1. Ti4Ru2NiAl9 in P4mm: HSE12s electronic DOS in a window of about ±0.4 eV centered on the Fermi energy 0.498 states/eV per atom
2. RuGaO4 in #14: vdW-DF-cx electronic DOS in a window of about ±0.4 eV centered on the Fermi energy 0.600 states/eV per atom, spin polarization near the Fermi level -7.30 %, largest local magnetic moment (spin contribution) 0.400 Bohr magnetons
3. Cs3NaNb4O12 in #229: DFT-HSE06 computed electronic band gap 2.58 eV
4. Sc3In3HfSe8 in #166: MACE-MPA-0 (machine-learned potential) E_form -1.24 eV/atom
5. PdGa2F8 in #12: DFT (LDA) computed electronic band gap 0.30 eV
6. CsRbNbCl4Br2 in #119, -1.5% uniaxial strain along [001]: DFT-PBEsol electronic DOS in a window of about ±0.2 eV centered on the Fermi energy 1.104 states/eV per atom, strain energy E_s 0.324 meV atom⁻¹, uniaxial tensile stress (negative in compression) -0.193 GPa
7. V8CrRe in #12: DFT-HSE06 (remark: doubtful: it relaxed to a cell whose proportions differ from the given one's by over 8%) electronic DOS in a window of about ±0.2 eV centered on the Fermi energy 0.806 states/eV per atom
8. C2H6Zn in #14: r²SCAN+D4 (remark: doubtful) hole eff. mass (directional harmonic avg.) 2.416 m0
9. rock-salt MgS: DFT-HSE06 computed electronic band gap 3.77 eV
10. TaZnAl2 in #123: DFT (LDA) electronic DOS in a window of about ±0.2 eV centered on the Fermi energy 0.460 states/eV per atom, ⟨v_F⟩ 5.813 10⁵ m/s
11. LaYP2 in #166: MACE-MPA-0 (machine-learned potential) C44 60.87 GPa, ν_H 0.222, longitudinal sound velocity v_l (polycrystalline) 5.538 km/s, transverse elastic wave velocity in the polycrystal 3.310 km/s, elastic-constant Debye temperature T_D 372.4 K
12. NaGaCl3Br in P1: DFT-PBEsol E_form -1.37 eV/atom
13. Sb4Se3 in #166: rev-vdW-DF2 electronic DOS in a window of about ±0.4 eV centered on the Fermi energy 0.138 states/eV per atom
14. β-Ga2O3 in C2/m: WC computed electronic band gap 2.20 eV; vs experiment: band gap 4.6 eV (β)
15. Co4STe3 in #99: TPSS electronic DOS in a window of about ±0.2 eV centered on the Fermi energy 1.055 states/eV per atom
16. CdHg2Zn2Se5 in #160: r²SCAN+rVV10 E_form -0.53 eV/atom